DFT results

Q: What does PBE0@PBE give for Zn2CdO3 (Cm) (shear strain of +0.75% between the [100] and [010] directions)?
A: The computed smallest direct gap is 2.523 eV.

Task: estimate the PBEsol result for AlGa3TlAs5 (R3m).
Answer: formation energy -0.2 eV/atom